r²SCAN run on Ga5AuCo4 (#123) finished: volume = 12.7 Å³/atom
r²SCAN run on Ru5Hf2SiB2 (#127) finished: volume = 12.9 Å³/atom
r²SCAN run on Li2CuNpSe4 (P2/m) finished: volume = 21.1 Å³/atom
r²SCAN run on BiBaRbO4 (#107) finished: volume = 17.6 Å³/atom
r2SCAN+U+rVV10 run on VBrCl (P3m1) finished: volume = 23.5 Å³/atom
r²SCAN run on CaHgSiO4·H2O (#9) finished: volume = 11.8 Å³/atom
r2SCAN+rVV10 run on YFrS4 (#125) finished: volume = 25.8 Å³/atom
r²SCAN run on PdLuNaO3 (#12) finished: volume = 12.8 Å³/atom